AgNa5As2 (space group Pmmn) by DFT-r2SCAN → net spin moment 0.0 μB per atom
GdVC2 (space group P63/mmc) by DFT-r2SCAN → net spin moment 1.7 μB per atom